DFT results

Calculations on a palladium-for-gallium substitution in zinc blende gallium phosphide (μ<sub>i</sub> = μ<sub>i</sub>(pure element) for every species) with r2SCAN with HSE06 band edges (remark: not checked against measurements) yield a formation energy (E<sub>F</sub> = E<sub>g</sub>/2) of 1.83 eV and a ground-state defect charge for E<sub>F</sub> − E<sub>V</sub> = E<sub>g</sub>/2 of -1 e.

Calculations on the ligand transfer F* + NbCl5 → Cl* + NbFCl4, which hands Cl to a top Zn atom (originally bonded to 5 F) on ZnF<sub>2</sub>(110) facet (surface unit cell of 1.65 nm²) with ωB97M-V//r2SCAN+rVV10 (remark: not checked against measurements) yield an energy of the most stable bound state found, relative to the separated reactants of -2.06 eV.

Calculations on a pair made of a tantalum-for-hafnium substitution and a vacant hafnium site in HZO (HfZrO<sub>4</sub>) (Pc) (ordered alloy, ground-state structure in each charge state) with HSE06 hybrid DFT (remark: not checked against measurements) yield a relaxation volume in charge state -3 with the Fermi level at the valence band maximum of 4.7 Å³, a trace of the relaxation volume tensor for q = -3, E<sub>F</sub> at the CBM of -0.5 Å³, a linear strain dependence of the formation energy under in-plane biaxial tension on (001), defect charge -3, Fermi level pinned at the valence band edge of -57 meV/% and a rate of change of formation energy with axial tensile strain, stress applied along [100] only, charge -3, electron chemical potential at the valence band maximum of 37 meV/%.

Calculations on a Ga atom (bonded to 5 O; 3.13 Å from the defect) at an O vacancy holding one H (charge +1; as H on metal; the missing O was bonded to 1 In, 1 Ga and 1 Zn; nearest metals Ga at 1.8 Å, Zn at 1.9 Å, In at 2.3 Å, Ga at 3.2 Å and Ga at 3.5 Å) in amorphous multicomponent oxide with In, Ga and Zn cations in a mole ratio of 3:2:1 with r2SCAN meta-GGA (remark: not checked against measurements; a learned potential made the glass; without the cell's charged background, about 0.2 eV higher per unit of positive charge; with the core hole its sign may differ) yield an initial-state Ga 1s core-level binding energy shift relative to the Ga average in the defect-free film of 0.06 eV and a Ga 1s binding energy shift in the initial-state approximation, relative to the same atom without the defect of -0.01 eV.

Calculations on an O atom (bonded to 1 In and 2 Ga at 1.80 to 2.16 Å) in amorphous multicomponent oxide with In, Ga and Zn cations in a mole ratio of 1:4:1 (pristine, quenched model 8) with r2SCAN with semicore states (remark: such values missed their lab check; a learned potential made the glass) yield a C_Q (e²qQ/h) of ¹⁷O of 5.50 MHz.

With r2SCAN+rVV10 on rescaled PBEsol geometries, we obtain for atomic Si_ads on the (0001) face of ruthenium (Ru) (P6<sub>3</sub>/mmc) (A step (close-packed, square microfacet) of the unreconstructed stepped (01-19) surface, 10.5 Å mean terrace width, A/B steps alternating, 1 Si every 8.1 Å along the step) (remark: this method missed its lab check) a terrace-to-step segregation energy (lowest-energy site on each, positive for enrichment at steps) of 1.17 eV, a change in step energy per unit length on moving Si from the terrace to the step of -144 meV/Å, a log10 of the step-to-terrace site occupancy ratio (most stable site of each, dilute Boltzmann estimate at 25 °C) of 19.7, a log10 of the step-to-terrace site occupancy ratio (most stable site of each, dilute Boltzmann estimate at 200 °C) of 12.4 and a log10 of the step-to-terrace site occupancy ratio (most stable site of each, dilute Boltzmann estimate at 400 °C) of 8.7.

Calculations on O on N's site near the interface of Al2O3 on GaN(0001) (6.2 Å into the GaN from interface 2, the N face, (000-1), of GaN against Al2O3) with TASK (remark: one site in one model; shallow levels aren't counted) yield a thermodynamically stable charge state for all Fermi levels in the GaN gap of 1 e.

Calculations on aqueous-phase scission of the silicon–germanium bond in SiF<sub>3</sub>-Ge(SiH<sub>3</sub>)<sub>3</sub> (a molecular model for SiGe) by HF (associative pathway, 3 additional explicit waters, etchant concentration 1 mol/L) with ωB97M-V/SMD//B3LYP-D4 (remark: this method missed its lab check; in ωB97M-V/SMD it lies below a neighboring minimum, so is no barrier from that side) yield a first transition-state free energy with respect to infinitely separated reactants (silicon–fluorine bond formation and hydrogen transfer, 25 °C) of 25.6 kJ/mol and a Gibbs free energy of TS3 (Si–O bond formation with H transfer) relative to the separated reactants at 25 °C of 51.3 kJ/mol.

Calculations on an In atom (with a share of the trapped electrons; neighbours O at 2.12, 2.15, 2.19 and 2.23 Å; nearest metal In at 2.91 Å; 5.06 Å from the defect) at an O vacancy holding one H (charge -1; as H on metal; the missing O was bonded to 3 In and 1 Ga; nearest metals In at 1.9 Å, In at 2.0 Å, Ga at 2.1 Å, In at 2.7 Å and Ga at 3.7 Å) in a-InGaO (In:Ga = 3:1) with r2SCAN ΔSCF (remark: not checked against measurements; a learned potential made the glass; it may ionize in a larger cell; metals trap two of the electrons, and in HSE06 such forms are almost never as stable as charge +1; without the cell's charged background, about 0.2 eV higher per unit of positive charge) yield an In 3d core-level shift (CLS) from the mean In binding energy in the pristine film of -0.24 eV.

With HSE06-D3(BJ)//r2SCAN+rVV10, we obtain for the etch reaction BaF2(s) + PMe3(g) → BaF2(PMe3)(g) of periodic bulk crystal of BaF<sub>2</sub> (Fm-3m) (remark: only r2SCAN+rVV10 has a lab check's verdict) a ΔE<sub>overall</sub> per atom removed of 3.39 eV.

Calculations on a Zn atom (bonded to 5 O at 1.91 to 2.23 Å) in a-GaZnO (Ga:Zn = 5:1) (pristine, quenched model 7) with LAK on r2SCAN geometries (remark: such values missed their lab check; a learned potential made the glass) yield a ⁶⁷Zn NMR quadrupolar coupling parameter C_Q of 36.3 MHz.

Calculations on HfO<sub>2</sub> in the tetragonal P42/nmc structure with Y replacing 12.5% of the cations, charge-balanced by vacancies on 3.12% of the O sites (coherent with the (111) plane of the polar phase at -2% biaxial strain, in its own most stable orientation, one SQS supercell (Hf<sub>28</sub>Y<sub>4</sub>O<sub>62</sub>)) with HSE06 on r2SCAN+rVV10 geometries (remark: not checked against measurements; the tetragonal cell is distorted, and is tetragonal only on average) yield a highest occupied state relative to that of the polar Pca2_1 film (anion alignment) of -0.01 eV and a ΔE<sub>C</sub> relative to the polar Pca21 film (aligned at the anions) of 0.50 eV.